DFT results

r2SCAN+rVV10 run on amorphous In74W18Zn8 oxide (remark: a learned potential made the glass) finished: harmonic phonon specific heat at 100 K = 0.164 J/(g K), harmonic phonon specific heat at 150 K = 0.233 J/(g K), harmonic phonon specific heat at 200 K = 0.285 J/(g K), harmonic phonon specific heat at 250 K = 0.323 J/(g K), harmonic phonon specific heat at 300 K = 0.351 J/(g K), harmonic phonon specific heat at 400 K = 0.386 J/(g K)
r2SCAN+rVV10 run on 83.7TiO2·12.2Ta2O5·4.1Lu2O3 glass (remark: a learned potential made the glass) finished: harmonic phonon specific heat at 100 K = 0.180 J/(g K), harmonic phonon specific heat at 150 K = 0.284 J/(g K), harmonic phonon specific heat at 200 K = 0.366 J/(g K), harmonic phonon specific heat at 250 K = 0.429 J/(g K), harmonic phonon specific heat at 300 K = 0.475 J/(g K), harmonic phonon specific heat at 400 K = 0.536 J/(g K)
r2SCAN+rVV10 run on 35.1In2O3·37.8SiO2·27WO3 glass (remark: a learned potential made the glass) finished: harmonic phonon specific heat at 500 K = 0.465 J/(g K), harmonic phonon specific heat at 600 K = 0.484 J/(g K)
r2SCAN+rVV10 run on 51.3HfO2·46.2SiO2·2.6Ta2O5 glass (remark: a learned potential made the glass) finished: harmonic phonon specific heat at 100 K = 0.145 J/(g K), harmonic phonon specific heat at 150 K = 0.217 J/(g K), harmonic phonon specific heat at 200 K = 0.275 J/(g K), harmonic phonon specific heat at 250 K = 0.322 J/(g K), harmonic phonon specific heat at 300 K = 0.358 J/(g K), harmonic phonon specific heat at 400 K = 0.410 J/(g K)
r2SCAN+rVV10 run on amorphous Ag25Sb14Ge9Te52 (remark: a learned potential made the glass) finished: harmonic phonon specific heat at 500 K = 0.212 J/(g K), harmonic phonon specific heat at 600 K = 0.212 J/(g K)
r2SCAN+rVV10 run on 28Ga2O3·40SiO2·26.7WO3·5.3In2O3 glass (remark: a learned potential made the glass; the cells have voids) finished: harmonic phonon specific heat at 100 K = 0.191 J/(g K), harmonic phonon specific heat at 150 K = 0.278 J/(g K), harmonic phonon specific heat at 200 K = 0.346 J/(g K), harmonic phonon specific heat at 250 K = 0.400 J/(g K), harmonic phonon specific heat at 300 K = 0.443 J/(g K), harmonic phonon specific heat at 400 K = 0.504 J/(g K)
r2SCAN+rVV10 run on 42.3Al2O3·20.3B2O3·37.4SiO2 glass (remark: a learned potential made the glass) finished: harmonic phonon specific heat at 100 K = 0.264 J/(g K), harmonic phonon specific heat at 150 K = 0.428 J/(g K), harmonic phonon specific heat at 200 K = 0.572 J/(g K), harmonic phonon specific heat at 250 K = 0.693 J/(g K), harmonic phonon specific heat at 300 K = 0.794 J/(g K), harmonic phonon specific heat at 400 K = 0.944 J/(g K)
r2SCAN+rVV10 run on Si0.83B0.17O0.589N0.884 glass (remark: a learned potential made the glass; the cells have voids) finished: harmonic phonon specific heat at 100 K = 0.191 J/(g K), harmonic phonon specific heat at 150 K = 0.344 J/(g K), harmonic phonon specific heat at 200 K = 0.486 J/(g K), harmonic phonon specific heat at 250 K = 0.611 J/(g K), harmonic phonon specific heat at 300 K = 0.718 J/(g K), harmonic phonon specific heat at 400 K = 0.883 J/(g K)
r2SCAN+rVV10 run on amorphous Zn53In34Al13 oxide (remark: a learned potential made the glass) finished: harmonic phonon specific heat at 100 K = 0.204 J/(g K), harmonic phonon specific heat at 150 K = 0.294 J/(g K), harmonic phonon specific heat at 200 K = 0.363 J/(g K), harmonic phonon specific heat at 250 K = 0.413 J/(g K), harmonic phonon specific heat at 300 K = 0.449 J/(g K), harmonic phonon specific heat at 400 K = 0.495 J/(g K)
r2SCAN+rVV10 run on (ZrO2)0.91(HfO2)0.09 glass (remark: a learned potential made the glass) finished: harmonic phonon specific heat at 100 K = 0.165 J/(g K), harmonic phonon specific heat at 150 K = 0.262 J/(g K), harmonic phonon specific heat at 200 K = 0.338 J/(g K), harmonic phonon specific heat at 250 K = 0.393 J/(g K), harmonic phonon specific heat at 300 K = 0.433 J/(g K), harmonic phonon specific heat at 400 K = 0.483 J/(g K)
r2SCAN+rVV10 run on amorphous Si58H42 at 2.048 g/cm³ (remark: a learned potential made the glass) finished: harmonic phonon specific heat at 500 K = 1.12 J/(g K), harmonic phonon specific heat at 600 K = 1.19 J/(g K)
r2SCAN+rVV10 run on 48.4ZrO2·31.6ZnO·14.7HfO2·5.3Ta2O5 glass (remark: a learned potential made the glass) finished: harmonic phonon specific heat at 500 K = 0.465 J/(g K), harmonic phonon specific heat at 600 K = 0.479 J/(g K)